First-principles data

Task: estimate the rev-vdW-DF2 result for WB4 (P6_3/mmc).
Answer: highest phonon wavenumber, LO-TO splitting not included 937 cm-1, zero-point vibrational energy 0.101 eV atom⁻¹ and lattice vibrational entropy at T = 298 K per mol of formula units 53.1 J/(mol K)

Task: estimate the rev-vdW-DF2 result for graphite (C) (P6_3/mmc).
Answer: highest phonon wavenumber, LO-TO splitting not included 1600 cm-1, zero-point vibrational energy 0.170 eV atom⁻¹ and lattice vibrational entropy at T = 298 K per mol of formula units 5.8 J/(mol K)

Q: What does rev-vdW-DF2 give for TaO2 (I4_1/a)?
A: The highest phonon wavenumber, LO-TO splitting not included is 761 cm-1, the zero-point vibrational energy is 0.064 eV atom⁻¹ and the lattice vibrational entropy at T = 298 K per mol of formula units is 63.1 J/(mol K).

Q: What does rev-vdW-DF2 give for θ-CuAl2?
A: The highest phonon wavenumber, LO-TO splitting not included is 310 cm-1, the zero-point vibrational energy is 0.036 eV atom⁻¹ and the lattice vibrational entropy at T = 298 K per mol of formula units is 87.8 J/(mol K).